Calculated properties

Formula; Symmetry; Case; Method; Remark; Result
amorphous ternary oxide containing indium and gallium in a mole ratio of 1 to 2; -; metal atom (of those within 4 Å) whose 1s level changes most at an O vacancy (charge +2); LAK ΔSCF on r2SCAN geometries; "not checked against measurements; a learned potential made the glass; some sites include a lasting rearrangement of the glass"; "site-to-site variation (1σ) in the Ga 2p core-level shift across the 21 sites where the atom in question is Ga 0.38 eV; site-to-site variation (1σ) in the In 3d core-level shift across the 16 sites where the atom in question is In 0.30 eV"
monoclinic ZrO2; P21/c; Ti on Zr's site next to interstitial O, charge -1, spin 1/2, about C1 symmetry, nucleus: Zr with 8 O at 2.07 to 2.35 Å, 2.13 Å from the atom with the most spin; r2SCAN on HSE06 geometries; "this charge is never the stable one; the isotropic part lacks core polarization; in a test radical the isotropic part was over 25% off the all-electron value"; anisotropic component (A∥ − A_iso)/2 of the ⁹¹Zr hyperfine tensor 0.37 MHz
sapphire (Al2O3); -; Al-site La neighboring a missing O atom, total spin moment of 0 μB in the +2 charge state and 1 μB in the +1 charge state, with a metastable structure in the +2 charge state; HSE; such barriers missed their lab check, and real ones can be far lower; "classical electron capture barrier at charge +2 from the configuration coordinate diagram 1.49 eV; electron capture barrier from Marcus theory (initial charge state +2) 1.35 eV; height of the crossing point above the initial-state minimum in the configuration coordinate diagram, hole capture at q = +1 1.13 eV; Marcus hole-capture barrier, q = +1 1.02 eV"
Si(100)-(2×1), with one F on each dimer atom; -; etch step (*Si)2(*SiF)SiF + CF2(g) → (*Si)(*SiF)SiF-CF2-*Si (CF2 inserting into the Si-Si back bond), 1.18 nm² cell; transition-state theory on HSE06-D3(BJ)//r2SCAN+rVV10 with a ωB97M-V cluster correction; "r2SCAN+rVV10 missed its lab check on barriers; a barrierless path may exist; a lower path may exist"; "log₁₀ of the barrier-crossing rate (s⁻¹ per free site) from the gas phase at 25 °C and 1 Torr -7.5; log₁₀ of the barrier-crossing rate (s⁻¹ per free site) from the gas phase at 250 °C and 1 Torr -4.0; log₁₀ of the barrier-crossing rate (s⁻¹ per free site) from the gas phase at 600 °C and 1 Torr -1.9; log₁₀ of the surface reaction rate constant k (s⁻¹) from the adsorbed state at 25 °C -0.3; log₁₀ of the surface reaction rate constant k (s⁻¹) from the adsorbed state at 250 °C 4.6"